| crystal | system | theory | remark | result |
|---|---|---|---|---|
| amorphous Al2O3 on amorphous InGaZn4O7 | Zn atom (bonded to 1 H at 1.70 Å and 3 O at 1.94 to 2.12 Å; bonded to the added H; 0.4 Å into the amorphous InGaZn4O7 from the interface) at an O vacancy with added 2 H (charge +2; 1.2 Å into the amorphous Al2O3 from the interface) in a stack | HSE06 ΔSCF | atoms' shifts narrowly missed their lab check; one small model of the interface; includes a wider rearrangement of the stack | change in the same atom's Zn 2p binding energy on introducing the defect 0.91 eV |
| amorphous indium-zinc oxide (1:3 In:Zn) | Zn atom (neighbours O at 1.87, 1.95 and 2.02 Å; H at 1.64 Å; nearest metal Zn at 2.75 Å; 1.64 Å from the defect) at an O vacancy holding one H (charge +1; as H on metal; the missing O was bonded to 4 Zn; nearest metals Zn at 1.7 Å, Zn at 2.0 Å, Zn at 2.4 Å, Zn at 2.6 Å and Zn at 3.4 Å) | HSE06 ΔSCF on r2SCAN geometries | not checked against measurements; a learned potential made the glass; includes a lasting rearrangement of the glass; without the cell's charged background, about 0.2 eV higher per unit of positive charge | Zn 2p core-level shift (CLS) from the mean Zn binding energy in the pristine film 0.08 eV |
| a-InGaZnO₄ obtained at a quenching rate of 270 K ps⁻¹ | Zn atom (with a share of the trapped electrons; neighbours O at 1.92, 2.10 and 2.19 Å; nearest metal In at 2.68 Å; 1.73 Å from the defect) at an O vacancy (charge 0; the missing O was bonded to 1 In and 3 Zn; nearest metals In at 1.4 Å, Zn at 1.7 Å, Zn at 2.1 Å, Zn at 2.4 Å and Ga at 3.7 Å) | LAK ΔSCF on r2SCAN geometries | not checked against measurements; a learned potential made the glass | Zn 2p core-level shift (CLS) from the mean Zn binding energy in the pristine film 0.67 eV |
| amorphous SiO2 on amorphous InGaZnO4 | Zn atom (bonded to 4 O at 1.86 to 2.17 Å; 4.3 Å from the defect's centre; 1.3 Å into the amorphous InGaZnO4 from the interface) at an O vacancy with added H (charge +3; 1.2 Å into the amorphous InGaZnO4 from the interface) in a stack | PBEsol ΔSCF on HSE06 geometries | atoms' shifts narrowly missed their lab check; one small model of the interface; includes a wider rearrangement of the stack; atoms move off their sites; the passivant doesn't stay bonded at the defect | Zn 2p core-level shift with respect to the mean binding energy in the interior of a-InGaZnO₄ without the defect 0.96 eV; Zn 2p initial-state shift with respect to the average binding energy in the interior of the amorphous InGaZnO₄ without the defect 1.00 eV; total minus initial-state Zn 2p BE shift, both measured from the mean line inside the amorphous InGaZnO₄ with the defect absent -0.04 eV |